formula  space group  system  theory  remark  result
amorphous multicomponent oxide with In, Ga and Zn cations in a mole ratio of 3:1:1  -  O atom (bonded to 2 In, 1 Ga and 1 Zn; 3.87 Å from the defect) at interstitial H (charge -1; as a hydroxyl; nearest metals Zn at 2.3 Å, Zn at 2.4 Å, Ga at 2.5 Å, Ga at 2.6 Å and In at 2.6 Å)  LAK on r2SCAN geometries  such values missed their lab check; a learned potential made the glass; it may ionize in a larger cell; metals trap two of the electrons, and in HSE06 such forms are almost never as stable as charge +1  NQCC C_Q for ¹⁷O 1.72 MHz
Σ5 (210)[001] symmetric tilt coincidence-site-lattice boundary in CsCl-type RuAl with Cl occupying the Al site  -  solute coverage of one atom per 1.19 nm²  DFT (PBEsol)  not checked against measurements  Rice-Wang strengthening energy per solute atom (positive = strengthening, negative = embrittling), solute in its most stable site on either fracture surface -3.17 eV
gas-phase reaction CrCl2 → CrCl + Cl  -  -  a collision-limit estimate on PBE0-D3(BJ)  not checked against measurements  log₁₀ of the upper-bound high-pressure-limit rate coefficient in s⁻¹ at 200 °C -24.5; log₁₀ of the upper-bound high-pressure-limit rate coefficient in s⁻¹ at 300 °C -17.5; log₁₀ of the upper-bound high-pressure-limit rate coefficient in s⁻¹ at 400 °C -12.5
MoO2Cl2* + Al* → MoO2Cl* + AlCl* step on the (111) surface of Mo  -  -  RPBE//rev-vdW-DF2  -  barrier height from the separately adsorbed reactants 0.47 eV
cubic tungsten  Im-3m  N_i at the pure screw dislocation, b = (1/2)⟨111⟩,, dislocation with b = 1/2⟨111⟩ lying along ⟨111⟩, defect–image distance 8.2 Å along the line  RPBE on PBEsol geometries  the same calculation in r2SCAN missed its lab check  Eb to the dislocation, positive if attractive 1.66 eV
OH/NH-covered β-Si3N4(0001), with 6.0 OH nm⁻² and 6.0 NH nm⁻²  -  reaction N-H* + HfCl4 → N-HfCl3* + HCl, surface cell area 1.50 nm², p = 10 Pa  transition-state theory on ωB97M-V//r2SCAN+rVV10  r2SCAN+rVV10 missed its lab check on sticking probabilities; a higher saddle may lie on the way; a lower path may exist; includes a surface proton's move; other bonds change too; the slab has a lower form; with estimated vibrations  log10(k/s⁻¹) from the adsorbed state at 250 °C -12.4
tetragonal molybdenum disilicide  I4/mmm  random distribution of Mo on the Si sublattice, defect-to-lattice-site ratio 5.8:100, corresponding to 9% of the silicon positions  r2SCAN on PBEsol geometries  run without spin, though such a defect may be magnetic  approximate Mo share of the projected DOS at the Fermi level 88 %; approximate Si share of the projected DOS at the Fermi level 12 %
(11-20) 180° domain wall in wurtzite ZnO  -  armchair inversion domain boundary, -1% biaxial strain perpendicular to the c axis  r2SCAN+rVV10  not checked against measurements; small changes of the gap are unreliable  calculated VBM–CBM gap (of a single domain, on the supercell's k-mesh) 1.20 eV; calculated VBM–CBM gap (with the walls, on the supercell's k-mesh) 1.20 eV; VBM energy measured from the VBM of a single domain 0.04 eV; conduction band offset relative to a single domain 0.04 eV
substitutional fluorine impurity (F_O) in amorphous In-Ga-Zn-O of composition In:Ga:Zn = 2:2:1  -  host O site with Ga/In/Zn/In neighbours originally at 1.93/2.09/2.15/2.15 Å, EF at CB minimum, w.r.t. ½F2 and ½O2  DD-PBE0  a learned potential made the glass; not checked against measurements; one site in one model; includes a lasting rearrangement of the glass  formation energy at charge -1 -0.07 eV
a free-standing (101) film of 3 cation layers cut from tetragonal (P42/nmc) Hf0.5Zr0.5O2  -  indexed on a 3.6 × 3.6 × 5.2 Å cell, Hf and Zr in alternate planes, with 4 H2O taken up on each face per 45 Å² cell  PBEsol on r2SCAN+rVV10 geometries  not checked against measurements  ΔE_bulk of the parent phase relative to the m-phase (P21/c) 106.6 meV per cation
a shorted capacitor of wurtzite GaN (0001) between N-ended MoN(0001) electrodes  -  8 cation planes thick, NiAs-type MoN strained to fit the film, abrupt single-domain model  self-consistent HSE06 on r2SCAN+rVV10 geometries  not checked against measurements; an electrode reconstructed; carriers spilled into the film in r2SCAN+rVV10, so barriers and fields reflect a pinned band edge, not the interface; a hybrid is unreliable in the metal  out-of-plane electric field Ez inside the film (negative if antiparallel to P) 14.4 MV/cm
PSG with a cation fraction P/(P + Si) of 1/9 (model Si32P4O74)  -  one HF molecule  rev-vdW-DF2 on r2SCAN+rVV10 geometries  not checked against measurements; the glass is a bond-switching model; in some cells a lower path may be missing  median permeation barrier over 5 cells (highest point on the lowest-barrier path through the glass, relative to the free gas) 0.03 eV; median of ETS − E_min for diffusion over 5 cells (TS: highest point of the easiest path through the glass, min: lowest-energy site) 0.69 eV